crystal; system; theory; average bond distance ⟨r⟩ to the surrounding host atoms for Al in the second atomic plane [Å]; mean length of the Al atom's bonds to the host (in the third atomic layer (between the dimer rows)) [Å]; mean length of the Al atom's bonds to the host (in the fourth atomic layer (between the dimer rows)) [Å]; mean length of the Al atom's bonds to the host (in the fourth atomic layer (under a dimer row)) [Å]; mean Al-host bond distance (Al in the 6th atomic layer) [Å]; mean length of the Al atom's bonds to the host (in the ninth atomic layer) [Å]
clean Si(001)-(2×1) with its surface layer replaced by Sb; neutral Al atom on Si's site, 2.36 nm² cell; r2SCAN+rVV10; 2.57; 2.46; 2.45; 2.41; 2.42; 2.42